First-principles data

* Ba3MnNpS6 (space group R-3c): r2SCAN+rVV10 barium 5p occupation number per atom 6.0, occupied Ba 5p band center relative to the valence band maximum -12.84 eV, manganese 3d occupation number per atom 5.3, occupied Mn 3d band center relative to the valence band maximum -2.93 eV, neptunium 6d occupation number per atom 2.4, neptunium 5f occupation number per atom 3.9
* Rh$_2$CuZn$_8$ (space group Immm): DFT-r2SCAN volume 13.8 Å³ per atom